DFT results

* SnGeSi$_{14}$C$_{4}$ (Pm, no. 6): vdW-DF-cx (remark: doubtful: it includes the strain energy of another functional's geometry) energy of formation 0.34 eV/atom
* HfNiRu5Zn (Amm2): r2SCAN energy of formation -0.01 eV/atom
* Ca$_{2}$MgWN$_{4}$ (Pmn2$_{1}$, no. 31): r2SCAN energy of formation -1.18 eV/atom
* K$_{2}$SrZn$_{2}$S$_{4}$ (C2/m, no. 12): PBEsol energy of formation -1.26 eV/atom